First-principles data

With rev-vdW-DF2, we obtain for Si(110) (9.6 Å layer with hydrogen surface passivation) an ionization energy of 4.89 eV.